compound, space group, case, method, remark, energy of formation [eV/atom], experimental value
hexagonal Ti3Ni2Ga3 intermetallic, P-62m, -, MACE-MPA-0 (machine-learned potential), -, -0.49, -
trigonal titanium platinum nickel silicide Ti3Pt2NiSi3, P3m1, -, SCAN, -, -1.08, -
tetragonal CaTaNbIr3 intermetallic, I4/mmm, -, HSE06 hybrid DFT, doubtful: it includes the strain energy of another functional's geometry, -0.51, -
tetragonal Ta4Rh intermetallic, I4/m, -, MACE-MPA-0 (machine-learned potential), -, -0.21, -
tetragonal calcium thiogallate, I4/m, -, DFT (PBEsol), -, -1.08, -
monoclinic Zr2PtCo intermetallic, P21/m, -, DFT (PBEsol), -, -0.72, -
Zr4C3O, R-3m, -, r2SCAN meta-GGA, -, -1.54, -
orthorhombic Be1 Hg3 S3 Te1, Amm2, -, PET-OMAD-S+D3(BJ) (machine-learned potential), -, -0.32, -
orthorhombic cesium oxide, Pnnm, -, r2SCAN meta-GGA, -, -1.08, "Cs2O (hexagonal, R-3m): formation enthalpy = -346 kJ/mol (298 K)"
Ca2TeSO8, P-4m2, -, SevenNet-l3i5 (machine-learned potential), -, -1.85, -
orthorhombic N3 O1 Zr4, Cmmm, -, SOGGA, -, -2.13, -
BaZn2Si, R3m, -, r2SCAN meta-GGA, -, -0.22, -
monoclinic cesium rubidium palladium selenide CsRbPdSe2, C2/m, "ordered, space group C2/m, 36% unlike pairs", r2SCAN meta-GGA, -, -1.05, -
tetragonal ZrTi2W intermetallic, P4/mmm, -, r2SCAN meta-GGA, -, 0.07, -
hexagonal Ge1 Se1 Sn1 Te1, P63mc, -, HSE06 hybrid DFT, doubtful: it includes the strain energy of another functional's geometry, -0.10, -
monoclinic cesium lead bromide Cs2PbBr4, C2/m, -, DFT (PBEsol), -, -1.57, -